Calculated properties

PBEsol0 run on trigonal Ba2SrBr6 (P31m), neutral Ba interstitial (Ba_i), simulation box of 27 atoms finished: computed widest gap in the density of states around E_F = 4.278 eV
r2SCAN+SOC run on (010)-oriented monoclinic Sc5MoN6 surface (C2/m), slab thickness = 9.3 Å (remark: doubtful: it includes the strain energy of another functional's geometry) finished: surface energy σ = 2.69 J m-2
r2SCAN run on orthorhombic AgCNTe (Pnnm) finished: ρ = 4.215 g/cm3, mean NN distance = 1.649 Å, a-axis lattice constant = 7.673 Å, b-axis lattice constant = 11.53 Å, unit-cell parameter c = 4.658 Å, average distance from Te to the nearest atom = 2.035 Å
HSE06 run on Nb5Ga3, thin film exposing the (101) face, thickness t ≈ 11 Å finished: work function φ = 4.05 eV
PET-OMAD-S (machine-learned potential) run on VW (Fd-3m), neutral C interstitial, 32-atom cell, V-rich finished: formation energy = 0.34 eV
HSE06 run on (010)-oriented monoclinic Hf2N2O surface (P21/m), slab thickness = 5.1 Å finished: valence band maximum below the vacuum level = 4.58 eV
HSE06 run on NbCr2S6 (C2/m) finished: net spin moment = 0.57 μ_B/atom
r2SCAN run on (110)-oriented cubic K2LaO6At surface (Fm-3m), slab thickness = 9.2 Å finished: surface energy σ = 1.02 J m-2
HSE06 run on tetragonal Rb2PdI2Br4 (I4/mmm), substitutional Cl on the Br site (Cl_Br), 1 out of 16 (remark: doubtful: it includes the strain energy of another functional's geometry) finished: substitution energy = -0.22 eV
HSE06 run on Pt2CuAl (Pmmm) finished: density of electronic states g(E) within roughly 0.4 eV on either side of the Fermi level = 0.193 states/eV per atom
N12 run on monoclinic AlAsSe3 (C2/m), neutral antisite Al on the As sublattice (Al_As), supercell size: 30 atoms, reference: pure elements (remark: doubtful: it includes the strain energy of another functional's geometry) finished: formation energy = -1.12 eV
r2SCAN+rVV10 run on (110)-oriented cubic MgZrCo2 surface (Fm-3m), slab thickness = 6.5 Å finished: density of electronic states g(E) within roughly 0.2 eV on either side of the Fermi level = 0.875 states/eV per atom
HSE06+D3(BJ) run on Si3GeS4 (Cm) finished: volume = 21.7 Å³ per atom
LDA run on (111)-oriented cubic Ti6Sn2O surface (Fm-3m), slab thickness = 9.5 Å (remark: doubtful: it includes the strain energy of another functional's geometry) finished: surface energy σ = 1.97 J m-2
PET-OMat-S (machine-learned potential) run on tetragonal TiFePt2 (I4/mmm) finished: E_f = -0.68 eV/atom
r2SCAN run on CdSn3Te4 (Pm-3m) finished: Voigt–Reuss–Hill shear modulus = 27.62 GPa, modulus of elasticity (Hill average) = 69.22 GPa, energy of mixing ΔE_mix (reference states: SnTe and CdTe, both in space group Fm-3m) = -3.857 meV per atom, ν_H = 0.253, longitudinal acoustic velocity (polycrystalline average) = 3.575 km s⁻¹, polycrystalline transverse sound velocity = 2.055 km s⁻¹
HSE06+D3 run on monoclinic AgCrO3F (C2/m), 2D slab, 2 ML finished: computed minimum vertical band gap = 3.279 eV
PBEsol run on (100)-oriented monoclinic PdAu2Zn6 surface (C2/m), slab thickness = 12.5 Å finished: surface energy σ = 1.34 J m-2
r2SCAN run on cubic dimagnesium germanide, substitutional Be on the Mg site (Be_Mg), 1 out of 32 finished: a-axis lattice constant = 6.341 Å, average distance from the dopant site to its 4 nearest neighbors = 2.627 Å, volume change per atom = -1.214 %
PBEsol run on monoclinic LaAgSeTe (P21/c) finished: Voigt–Reuss–Hill shear modulus = 27.04 GPa, modulus of elasticity (Hill average) = 70.22 GPa, ν_H = 0.299
PBEsol run on ReAgF6 (R-3), neutral Ag interstitial, 32-atom cell (remark: doubtful) finished: density of electronic states g(E) within roughly 0.4 eV on either side of the Fermi level = 0.478 states/eV per atom, spin polarization near E_F = 99.95 %, cell spin magnetic moment = 9 μB
HSE06 run on (110)-oriented cubic TiMo2Al surface (F-43m), slab thickness = 8.8 Å finished: computed VBM–CBM gap = 0.00 eV
HSE06 run on (11-20)-oriented rhombohedral ordered In0.2Ga0.8As0.6Sb0.4 surface (R3m), slab thickness = 6.3 Å finished: computed minimum vertical band gap = 0.934 eV
HISS run on (010)-oriented orthorhombic NiBi3 surface (Pnma), slab thickness = 10.2 Å (remark: doubtful: it includes the strain energy of another functional's geometry) finished: surface energy σ = 0.47 J m-2
r2SCAN run on cubic Cu12AlGe3 (Im-3m) finished: density of electronic states g(E) within roughly 0.4 eV on either side of the Fermi level = 0.296 states/eV per atom, energy of mixing ΔE_mix (reference states: Cu3Ge and Cu3Al, both in space group Pm-3m) = 4.808 meV per atom
r2SCAN+rVV10 run on trigonal MoVTe4 (P-3m1) finished: a-axis lattice constant = 3.571 Å, unit-cell parameter c = 28.15 Å
BEEF-vdW run on monoclinic In5N3P2 (Cm), substitutional Sn on the In site (Sn_In) (site 3 of 5), 1 out of 15 finished: density of electronic states g(E) within roughly 0.4 eV on either side of the Fermi level = 0.079 states/eV per atom
SG4 run on (100)-oriented orthorhombic InAl2NP2 surface (Imm2), slab thickness = 3.8 Å finished: valence band maximum below the vacuum level = 5.71 eV
r2SCAN+D3(BJ) run on In2Te3 (P1) (remark: doubtful) finished: E_f = -0.38 eV/atom; vs experiment: In2Te3 (cubic, F-43m): formation enthalpy = -191.6 kJ/mol (298 K)
optB86b-vdW run on Ge2SnTe4 (P-1), Bi substituting for Ge, 1 in 10 finished: density of electronic states g(E) within roughly 0.4 eV on either side of the Fermi level = 0.403 states/eV per atom
r2SCAN run on (010)-oriented orthorhombic BaRh2In5 surface (Immm), slab thickness = 15.6 Å finished: mean NN distance = 2.748 Å, vertical distance between the film's topmost and bottommost nuclei = 14.56 Å, separation of the closest pair of atoms = 2.559 Å
LDA run on tetragonal MnCoSe2 (P-4m2), 2D slab, 4 ML (remark: doubtful) finished: density of electronic states g(E) within roughly 0.2 eV on either side of the Fermi level = 1.020 states/eV per atom, spin polarization near E_F = -41.64 %, maximum local spin moment = 2.034 μB